## the reaction Ru(C6H6)(chd)* → Ru(cyclo[CH2CHCHCHCHCH])(C6H6)* + H* on Ru(0001) precovered with 5.0 O per nm², 1.59 nm² cell, chd: 1,3-cyclohexadiene
rev-vdW-DF2 results
dTS(C-H), breaking bond: 1.62 Å
absolute value of the transition-state imaginary frequency, frozen slab: 782 cm⁻¹
transition-state net Bader charge of the adsorbate: 0.11 e
E_ZPE(TS) − E_ZPE(IS): -0.19 eV